Calculated properties

Within r²SCAN with spin–orbit coupling, CuLaSeTe in P21/c, no. 14 is found to have an electronic band gap at the r2SCAN+SOC level of 0.53 eV.

Cl2O2ScV in Pmm2, no. 25 was studied in HSE06 hybrid DFT, where its calculated minimum direct band gap equals 2.94 eV.

Within r²SCAN with spin–orbit coupling, CaCo2Ga in P63/mmc, no. 194 is found to have a Co orbital moment for magnetization along the c axis of 0.061 μ_B and an orbital magnetic moment of cobalt with spins along the a axis of 0.061 μ_B.

Ir3Mo4Rh2 in C2/m, no. 12 was studied in r2SCAN meta-GGA, where its n(Mo 4d) per atom summed over filled states equals 5.1, its centre of gravity of the occupied Mo 4d states with respect to the Fermi energy equals -3.02 eV, its n(Rh 4d) per atom summed over filled states equals 8.2, its centre of gravity of the occupied Rh 4d states with respect to the Fermi energy equals -3.27 eV, its n(Ir 5d) per atom summed over filled states equals 7.8 and its centre of gravity of the occupied Ir 5d states with respect to the Fermi energy equals -3.60 eV.

TmCd3 in Cmcm was studied in r2SCAN meta-GGA, where its elastic stiffness C44 equals 31.8 GPa, its elastic stiffness C55 equals 47.3 GPa and its elastic stiffness C66 equals 26.7 GPa.

Ag3Cl8Ru in C222, no. 21 was studied in r²SCAN+rVV10, where its dNN(Ru–Cl) equals 2.33 Å and its dNN(Ag–Cl) equals 2.49 Å.

Ca4CdF10 in R-3m, no. 166 was studied in r2SCAN meta-GGA, where its energy above the convex hull equals 1 meV/atom, its atomization energy per atom equals 5.11 eV per atom and its calculated density equals 3.84 g/cm³.

LaMgAg4In2 in R-3m was studied in r2SCAN meta-GGA, where its n(La 5d) per atom summed over filled states equals 2.2, its centre of gravity of the occupied La 5d states with respect to the Fermi energy equals -1.80 eV, its n(La 4f) per atom summed over filled states equals 0.1, its centre of gravity of the occupied La 4f states with respect to the Fermi energy equals -1.75 eV, its n(Ag 4d) per atom summed over filled states equals 9.8 and its centre of gravity of the occupied Ag 4d states with respect to the Fermi energy equals -5.18 eV.